Simulation summary

vacuum-separated ZrO2 (100) slab containing 5 cation planes and constructed from the tetragonal structure (space group P42/nmc), clean slab, indexed to a 3.6 × 3.6 × 5.2 Å bulk cell by r2SCAN+rVV10 (remark: not checked against measurements) → effective coordination number in cation layer 1 (counted from the surface, mean of both faces) 5.7, effective coordination number in cation layer 2 (counted from the surface, mean of both faces) 7.0, effective coordination number in cation layer 3 (counted from the surface, mean of both faces) 6.0
a free-standing (001) film of 6 cation layers cut from polar orthorhombic (Pca21) HfO2, polar axis c, with 2 H2O taken up on each face and 1 × (H⁺ taken off on the positive face and H⁺ added on the negative face) per 26 Å² cell by r2SCAN+rVV10 (remark: not checked against measurements) → effective coordination number in cation layer 1 (counted from the polarization's positive face) 6.8, effective coordination number in cation layer 2 (counted from the polarization's positive face) 6.8, effective coordination number in cation layer 3 (counted from the polarization's positive face) 6.8, effective coordination number in cation layer 4 (counted from the polarization's positive face) 6.8, effective coordination number in cation layer 5 (counted from the polarization's positive face) 6.7, effective coordination number in cation layer 6 (counted from the polarization's positive face) 6.8
unsupported (111) nanosheet comprising 5 cationic layers of orthorhombic Pca21-Hf0.5Zr0.5O2, c as the polar axis, Hf layers alternating with Zr layers, each surface carrying 1 adsorbed HCl per 45 Å² by r2SCAN+rVV10 (remark: not checked against measurements) → effective coordination number in cation layer 1 (counted from the polarization's positive face) 5.9, effective coordination number in cation layer 2 (counted from the polarization's positive face) 6.7, effective coordination number in cation layer 3 (counted from the polarization's positive face) 6.6, effective coordination number in cation layer 4 (counted from the polarization's positive face) 6.5, effective coordination number in cation layer 5 (counted from the polarization's positive face) 6.0